Calculations on Li4HI5 in No. 8 with r2SCAN+rVV10 yield an electron mass within layers of 1.1 m_e, an electron density of states mass of 1.6 m_e, an effective density of conduction states at 300 K of 5.2e+19 per cm³, a distance to the next conduction band of 1.19 eV, a hole mass of 2.7 m_e and a hole mass within layers of 1.9 m_e.

Calculations on Al2Te5 in No. 36 with r2SCAN+rVV10 yield an electron mass within layers of 0.33 m_e, an electron density of states mass of 1.2 m_e, an effective density of conduction states at 300 K of 3.2e+19 per cm³, a distance to the next conduction band of 0.07 eV, a hole mass of 0.63 m_e and a hole mass within layers of 0.55 m_e.

With r2SCAN+rVV10, we obtain for BaTe2F10 in No. 15 an electron mass within layers of 1.2 m_e, an electron density of states mass of 2.2 m_e, an effective density of conduction states at 300 K of 8e+19 per cm³, a distance to the next conduction band of 0.19 eV, a hole mass of 3.4 m_e and a hole mass within layers of 4.1 m_e.

Calculations on Th(C2O4)2·2H2O in No. 15 with r2SCAN+rVV10 yield an electron mass within layers of 8.9 m_e, an electron density of states mass of 13 m_e, an effective density of conduction states at 300 K of 1.2e+21 per cm³, a distance to the next conduction band of 0.00 eV, a hole mass of 6.7 m_e and a hole mass within layers of 6.2 m_e.